DFT results

We ran r2SCAN+rVV10//rev-vdW-DF2 on atomic H adsorbed on Al-terminated θ-CuAl2(001) precovered with 16.4 H per nm² (surface cell area 1.83 nm²) (remark: the same calculation in rev-vdW-DF2 missed its lab check on clean surfaces; the surface itself rearranges; may include a further rebuilding of the surface; the clean surface's cell may differ in width) and found that its change in adsorption energy relative to the clean surface (positive = weaker binding) is -0.28 eV.
When Rh(hfac)(CO)2 adsorbed on Rh(211) precovered with 5.6 CO per nm² (1.78 nm² cell, hfac: hexafluoroacetylacetonate) is calculated with optB88-vdW//rev-vdW-DF2 (remark: the same calculation in rev-vdW-DF2 missed its lab check on clean surfaces; it binds differently on the clean surface), the change in adsorption energy relative to the clean surface (positive = weaker binding) is 1.37 eV.
When H2O adsorbed on Ru(0001) already carrying 2.9 CH2CHCH2 adsorbates per square nanometre (surface cell area 1.02 nm²) is calculated with rev-vdW-DF2 (remark: this method missed its lab check on clean surfaces; it binds differently on the clean surface), the change in adsorption energy relative to the clean surface (positive = weaker binding) is 0.16 eV.
We ran optB88-vdW//rev-vdW-DF2 on H2 adsorbed on Ir(111) precovered with 1.2 (Cp) per nm² (1.61 nm² cell) (remark: the same calculation in rev-vdW-DF2 missed its lab check on clean surfaces; the clean surface's cell may differ in width) and found that its change in adsorption energy relative to the clean surface (positive = weaker binding) is -0.05 eV.
We ran r2SCAN+rVV10//rev-vdW-DF2 on SiH4 adsorbed on silicon-terminated Mo3Si(110) after deposition of 8.9 at./nm² of silicon (surface cell area 1.35 nm²) (remark: the same calculation in rev-vdW-DF2 missed its lab check on clean surfaces; it binds differently on the clean surface) and found that its change in adsorption energy relative to the clean surface (positive = weaker binding) is 1.25 eV.
We ran RPBE//rev-vdW-DF2 on CHOH on EtCp-precovered Mo(110) (2.3 EtCp/nm²) (surface cell area 1.75 nm²) (remark: the same calculation in rev-vdW-DF2 missed its lab check on clean surfaces; an adsorbed state may be short-lived; the clean surface's cell may differ in width) and found that its change in adsorption energy relative to the clean surface (positive = weaker binding) is 0.61 eV.
When AlCl3 adsorbed on Al/Ni-terminated NiAl(110) precovered with 1.2 iPr-dad per nm² (1.64 nm² cell, iPr-dad: 1,4-diisopropyl-1,4-diazabutadiene) is calculated with rev-vdW-DF2 (remark: this method missed its lab check on clean surfaces; the clean surface's cell may differ in width), the change in adsorption energy relative to the clean surface (positive = weaker binding) is -0.39 eV.